Computed values

GaCs2H5 (space group I4mm) by DFT-HSE06 -> theoretical smallest valence-to-conduction band separation at the same k-point 2.74 eV, theoretical Eg^SOC 2.74 eV
InPt2Zr2Sb (space group I-42d) by DFT-HSE06 -> theoretical smallest valence-to-conduction band separation at the same k-point 1.27 eV, theoretical Eg^SOC 1.16 eV, theoretical spin-orbit-corrected direct band-gap energy 1.16 eV
Cs2LiYBi2 (space group Ibam) by DFT-HSE06 -> theoretical smallest valence-to-conduction band separation at the same k-point 1.46 eV, theoretical Eg^SOC 1.21 eV, theoretical spin-orbit-corrected direct band-gap energy 1.27 eV
FeAgCa2O3Se (space group P4/nmm) by DFT-HSE06 -> theoretical smallest valence-to-conduction band separation at the same k-point 2.27 eV
PaSr2Cl8 (space group C2/m) by DFT-HSE06 -> theoretical smallest valence-to-conduction band separation at the same k-point 3.32 eV
PdNi6O8 (space group Fm-3m) by r2SCAN+U -> theoretical smallest valence-to-conduction band separation at the same k-point 2.54 eV
GaAgBa2Se5 (space group Cmc21) by DFT-HSE06 -> theoretical smallest valence-to-conduction band separation at the same k-point 0.91 eV, theoretical Eg^SOC 0.91 eV
PaCo2K2O6 (space group P1) by DFT-HSE06 -> theoretical smallest valence-to-conduction band separation at the same k-point 2.90 eV, theoretical Eg^SOC 2.26 eV
TlNa2Cl5 (space group Cmcm) by DFT-HSE06 -> theoretical smallest valence-to-conduction band separation at the same k-point 2.71 eV, theoretical Eg^SOC 2.65 eV, theoretical spin-orbit-corrected direct band-gap energy 2.71 eV
Hg2SICl (space group C2/m) by r2SCAN+rVV10 -> theoretical smallest valence-to-conduction band separation at the same k-point 1.52 eV, theoretical Eg^SOC 1.39 eV
AuFeSr2O6 (space group C2/m) by DFT-HSE06 -> theoretical smallest valence-to-conduction band separation at the same k-point 2.20 eV, theoretical Eg^SOC 2.07 eV
Ca4LaO(BO3)3 (space group Cm) by DFT-HSE06 -> theoretical smallest valence-to-conduction band separation at the same k-point 6.06 eV, theoretical Eg^SOC 6.06 eV